DFT results

At the DFT-PBEsol level, zinc-blende beryllium sulfide (+0.8% uniaxial strain along [111]) shows a m_e* of 0.36 mₑ. According to DFT (LDA), InN2Sc in R3m has a m_e* of 0.20 mₑ. According to r2SCAN+rVV10, InKTe2 in I4/mcm (on the lattice of TlInTe2) has a m_e* of 0.25 mₑ. According to DFT-PBE, Sc2GaN3 in I4/mmm has a m_e* of 0.25 mₑ. According to RPBE+D3, zinc-blende indium phosphide has a m_e* of 0.05 mₑ. Measurements on it find an electron mass of 0.08 m_e (zincblende, 298 K). According to DFT (LDA), BGaP2 in P-4m2 (remark: doubtful: the gap is so narrow that the bands may be inverted) has a m_e* of 0.25 mₑ. At the DFT (LDA) level, BN in P-6m2 shows a m_e* of 0.82 mₑ. According to AM05, MgO2Zn in P4/mmm (+1.2% biaxial strain in the (001) plane) has a m_e* of 0.23 mₑ. According to DFT-PBEsol, t-zirconia (+1% uniaxial strain along [110]) has a m_e* of 0.75 mₑ. At the DFT-PBEsol level, lithium indium oxide in I4_1/amd shows a m_e* of 0.29 mₑ. According to DFT-PBE, zinc-blende boron phosphide (+0.75% biaxial strain in the (110) plane) (remark: doubtful) has a m_e* of 0.32 mₑ. As measured, unstrained BP (zincblende, F-43m) has an electron mass of 0.67 m_e (300 K). At the DFT (r2SCAN) level, Al2AsP in P-4m2 (-1% biaxial strain in the (001) plane) shows a m_e* of 0.30 mₑ.